| Formula | Space group | System | Theory | Remark | Result |
|---|---|---|---|---|---|
| Zn2ZrAl | Amm2, #38 | - | BEEF-vdW | - | mean atomic volume 17.5 A^3/atom |
| delafossite copper(I) gallium oxide | - | -0.5% biaxial strain in the (10-10) plane | PBEsol | - | min. optical phonon freq. at Γ (imag. as negative) 130.2 1/cm |
| AgCaO2 | P4/mmm, #123 | - | HSE06 | - | min. optical phonon freq. at Γ (imag. as negative) 73.16 1/cm |
| InAlN2 | R3m | - | r2SCAN | without LO-TO splitting | top zone-centre optical mode 792 1/cm |